Crystal & Case & Theory & Remark & Electric quadrupole coupling constant C_Q of the O-17 nucleus [MHz] & ηQ \\
\hline
amorphous-phase InGaZnO4 & O atom (bonded to 1 Ga and 3 Zn; 2.98 Å from the defect) at an O vacancy (charge 0; the missing O was bonded to 2 Ga and 1 Zn; nearest metals In at 2.1 Å, Zn at 2.1 Å, Ga at 2.2 Å, Ga at 2.9 Å and In at 3.2 Å) & r2SCAN & such values missed their lab check; a learned potential made the glass & -3.56 & 0.45 \\